First-principles data

When C4H4N2NiO10V4 (space group Cmcm) is calculated with r2SCAN+rVV10, the formation enthalpy is -1.46 eV per atom.

When AgPt2S4 (space group Fd-3m) is calculated with r2SCAN, the formation enthalpy is -0.34 eV per atom.

When CaPdO3 (space group R-3) is calculated with r2SCAN, the formation enthalpy is -1.62 eV per atom.

We ran r2SCAN+U on Ra2ScNpO6 (space group Fm-3m) and found that its formation enthalpy is -3.42 eV per atom.

We ran r2SCAN on MgRh4Al3 (space group P4/mmm) and found that its formation enthalpy is -1.06 eV per atom.

When Sc4PdAgZn2 (space group R-3m) is calculated with r2SCAN, the formation enthalpy is -0.49 eV per atom.

When Sc3Ni7Al2 (space group R-3m) is calculated with r2SCAN, the formation enthalpy is -0.53 eV per atom.

We ran r2SCAN on FeNiPd4 (space group Cmmm) and found that its formation enthalpy is -0.14 eV per atom.

We ran r2SCAN on La4PtIn (space group F-43m) and found that its formation enthalpy is -0.70 eV per atom.

When MgPt2Zn (space group I4/mmm) is calculated with r2SCAN, the formation enthalpy is -0.78 eV per atom.

We ran r2SCAN on NbV6Mo2 (space group C2/m) and found that its formation enthalpy is -0.05 eV per atom.

We ran r2SCAN on Ti3In3Al2 (space group P-62m) and found that its formation enthalpy is -0.27 eV per atom.